Computed values

## Ag3TiSe4 (P-43m)
r2SCAN+rVV10 results
L*: 53
colour parameter a*: -8
CIELAB b* (+ yellow, − blue): -10
CIELAB chroma: 13

## GaPbSbO₆ (P3̄1c, #163)
DFT (r2SCAN) results
mh (∥ ab): 18 m₀
c-axis hole mass mh,c: 2.4 m₀